When the (010) surface of MgCd3SSe3 (Cm) (8.5 Å film) is calculated with PBEsol+D3(BJ), the ionization energy is 6.04 eV.
We ran HSE06 on a (100)-oriented surface of RbNa$_2$TaSe$_4$ (I-42m) (15.1 Å thick film) and found that its ionization energy is 6.32 eV.
We ran r²SCAN+D3(BJ)-ATM on a sheet of GaBNP (C2/m) (3 layers) and found that its ionization energy is 5.54 eV.
We ran vdW-DF-C09 on a (110)-oriented surface of beta-sodium borohydride (P4$_2$/nmc) (9.0 Å thick film) and found that its ionization energy is 7.07 eV.
When the (010) surface of BaScAuS3 (P21/m) (7.8 Å film) is calculated with HISS, the ionization energy is 6.17 eV.
We ran PBEsol+D3(BJ) on the (110) surface of Zn3S2Se (Cmc21) (3.8 Å film) and found that its ionization energy is 6.21 eV.
When the (100) surface of Cs2TeCl4Br2 (I4/mmm) (15.1 Å film) is calculated with HSEsol, the ionization energy is 6.78 eV.
We ran PBEsol on a (010)-oriented surface of Ca$_2$ScBiO$_6$ (P2$_1$/c) (5.8 Å thick film) and found that its ionization energy is 5.79 eV.
We ran HSE06 on the (010) surface of PbCd2SeTe2 (Cm) (9.0 Å film) and found that its ionization energy is 5.34 eV.
We ran WC on a (100)-oriented surface of ordered InP$_{0.2}$As$_{0.8}$ (Imm2) (8.6 Å thick film) and found that its ionization energy is 4.94 eV.
When a (010) film of ordered Cd$_{0.8}$Zn$_{0.2}$S (slab thickness ca. 10 Å, Miller indices {110} referred to the underlying cubic lattice) is calculated with LDA, the ionization energy is 6.14 eV.
When the (001) surface of NbO2 (P21/c) (5.1 Å film) is calculated with vdW-DF-cx, the ionization energy is 4.93 eV.
When the (100) surface of BaGaAlTe4 (P4/nbm) (16.8 Å film) is calculated with r²SCAN+D4, the ionization energy is 5.68 eV.
We ran HSE06 on a (010)-oriented surface of Ga$_2$AlNAs$_2$ (Cm) (5.6 Å thick film) and found that its ionization energy is 5.63 eV.
When the (11-20) surface of BaTiF6 (R-3m) (11.1 Å film) is calculated with HISS+SOC, the ionization energy is 11.56 eV.
We ran HSE06 on a (001)-oriented surface of RbTiSe$_2$ (C2/c) (5.5 Å thick film) and found that its ionization energy is 5.29 eV.
When a (010)-oriented surface of Cu$_2$ZnSiS$_3$Se (Cm) (11.1 Å thick film) is calculated with HSE06, the ionization energy is 6.35 eV.
We ran HSEsol on a (100)-oriented surface of RbMgMnCl$_6$ (C2) (13.0 Å thick film) and found that its ionization energy is 8.00 eV.
When a (11-20)-oriented surface of Si$_3$C (P-6m2) (8.5 Å thick film) is calculated with r2SCAN, the ionization energy is 4.88 eV.
We ran r²SCAN+rVV10 on a sheet of Ge$_2$Sb$_2$Se$_5$ (P-3m1) (2L) and found that its ionization energy is 5.04 eV.
When a (110)-oriented surface of RbClF (I4/mmm) (8.4 Å thick film) is calculated with PBEsol, the ionization energy is 6.09 eV.
When a (010)-oriented surface of Mg$_2$Cd$_3$STe$_4$ (Cm) (9.0 Å thick film) is calculated with HSE06, the ionization energy is 6.10 eV.
We ran LDA on a (11-20)-oriented surface of Ge$_5$S$_2$Se$_2$Te (R3m) (5.9 Å thick film) and found that its ionization energy is 5.24 eV.
When a (100)-oriented surface of orthorhombic silver indium selenide (3.7 Å thick film) is calculated with r²SCAN+rVV10, the ionization energy is 5.85 eV.